First-principles data

Calculations on rhombohedral Ca2Ga3Rh (space group R-3m, no. 166) with r2SCAN meta-GGA yield a colour CIELAB (L*) of 79, a colour CIELAB (a*) of 4, a colour CIELAB (b*) of 5 and a colour CIELAB (C*) of 6.
Calculations on MnAu5 (space group P4/mmm) with r2SCAN meta-GGA yield a colour CIELAB (L*) of 82, a colour CIELAB (a*) of 12, a colour CIELAB (b*) of 14 and a colour CIELAB (C*) of 18.